Calculated properties

Within PET-OMat-S (machine-learned potential), InScSe2 [No. 123] is found to have a lowest Γ-point phonon frequency excluding acoustic modes (imaginary reported as negative) of 46.64 cm^-1.

Hf2Cu6C [No. 225] was studied in GGA-PBEsol, where its lowest Γ-point phonon frequency excluding acoustic modes (imaginary reported as negative) equals -39.93 cm^-1.

BaCaV2O7 [No. 5] was studied in GGA-PBEsol, where its lowest Γ-point phonon frequency excluding acoustic modes (imaginary reported as negative) equals 40.86 cm^-1, its average electronic part of the relative permittivity equals 3.634 and its directionally averaged long-wavelength refractive index equals 1.906.

MgZrAg [P4/nmm] was studied in GGA-PBEsol, where its lowest Γ-point phonon frequency excluding acoustic modes (imaginary reported as negative) equals 79.76 cm^-1.

Within GGA-PBEsol, Ba3CaHf2O8 [No. 164] is found to have a lowest Γ-point phonon frequency excluding acoustic modes (imaginary reported as negative) of -116.5 cm^-1.

Within r²SCAN+rVV10, 1T-manganese ditelluride is found to have a lowest Γ-point phonon frequency excluding acoustic modes (imaginary reported as negative) of 81.45 cm^-1.

Within r²SCAN, Ac2NOCl [No. 156] is found to have a lowest Γ-point phonon frequency excluding acoustic modes (imaginary reported as negative) of 82.78 cm^-1.

Cs2Cd2PBi [No. 99] was studied in PET-OMAD-S (machine-learned potential), where its lowest Γ-point phonon frequency excluding acoustic modes (imaginary reported as negative) equals 44.30 cm^-1.

InAl2N2Sb [Cm] was studied in GGA-PBEsol, where its lowest Γ-point phonon frequency excluding acoustic modes (imaginary reported as negative) equals 64.88 cm^-1.

LiBa2CuP2 [No. 187] was studied in PET-OMat-S (machine-learned potential), where its lowest Γ-point phonon frequency excluding acoustic modes (imaginary reported as negative) equals 64.98 cm^-1.

La3ScPt4 [No. 123] was studied in r²SCAN, where its lowest Γ-point phonon frequency excluding acoustic modes (imaginary reported as negative) equals 23.06 cm^-1.

Within PET-OMat-S (machine-learned potential), Rh8Co [No. 139] is found to have a lowest Γ-point phonon frequency excluding acoustic modes (imaginary reported as negative) of 131.7 cm^-1.

Ru5Rh3 [No. 229] was studied in PET-OMat-S (machine-learned potential), where its lowest Γ-point phonon frequency excluding acoustic modes (imaginary reported as negative) equals -220.8 cm^-1.

Within r²SCAN, Ca3NbN3 [No. 63] is found to have a lowest Γ-point phonon frequency excluding acoustic modes (imaginary reported as negative) of 36.93 cm^-1.

CrFe5Al2 [I4/mmm] was studied in GGA-PBEsol, where its lowest Γ-point phonon frequency excluding acoustic modes (imaginary reported as negative) equals 182.6 cm^-1.

Ba2LuBiO6 [No. 12] was studied in MACE-MPA-0 (machine-learned potential), where its lowest Γ-point phonon frequency excluding acoustic modes (imaginary reported as negative) equals 13.80 cm^-1.

Within MACE-MPA-0 (machine-learned potential), Hf2FeCu [No. 123] is found to have a lowest Γ-point phonon frequency excluding acoustic modes (imaginary reported as negative) of 56.51 cm^-1.

Within HSE06, EuNi2Ga [No. 194] is found to have a lowest Γ-point phonon frequency excluding acoustic modes (imaginary reported as negative) of 37.92 cm^-1.

Within GGA-PBEsol, β-Mn2V2O7 [C2/m] (-1.6% biaxial strain in the (001) plane) (remark: doubtful: it relaxed to a cell whose proportions differ from the given one's by over 8%) is found to have a lowest Γ-point phonon frequency excluding acoustic modes (imaginary reported as negative) of 86.51 cm^-1.

Within rigid-ion Morse (force field), SrCaSn2O6 [P4/mmm] is found to have a lowest Γ-point phonon frequency excluding acoustic modes (imaginary reported as negative) of -156.7 cm^-1.

Pb3SSe2 [P-3m1] (-0.75% biaxial strain in the (0001) plane) was studied in r²SCAN, where its lowest Γ-point phonon frequency excluding acoustic modes (imaginary reported as negative) equals 31.52 cm^-1.

Within HSE06, Ti2SiN [No. 166] is found to have a lowest Γ-point phonon frequency excluding acoustic modes (imaginary reported as negative) of 173.3 cm^-1.

Within PET-MAD-S 1.6 (machine-learned potential), Ba2WInO6 [No. 225] is found to have a lowest Γ-point phonon frequency excluding acoustic modes (imaginary reported as negative) of 76.87 cm^-1.

Within MACE-MPA-0 (machine-learned potential), ScFeBC [No. 129] is found to have a lowest Γ-point phonon frequency excluding acoustic modes (imaginary reported as negative) of 123.0 cm^-1.